DFT results

crystal, space group, functional, bulk modulus [GPa]
ReWCr10, #12, PET-OMat-S (machine-learned potential), 227
PbTa2O6, C2/m, MACE-MPA-0 (machine-learned potential), 103
CdSn4Se5, #87, GGA-PBEsol, 55
Si3Ge2Sn, #119, GGA-PBEsol, 74